antiperovskite Co3GaN
functional: LAK
remark: doubtful
volume: 10.9 Å³/atom

PtPd2NiGe4 (space group Pm), +1% biaxial strain in the (001) plane
functional: PBE
volume: 16.1 Å³/atom

Fe3V2CrO8 (space group #166)
functional: PBE+U
volume: 11.3 Å³/atom

ZrTiNb2N4 (space group #160), +1% biaxial strain in the (0001) plane
functional: PBEsol
volume: 10.6 Å³/atom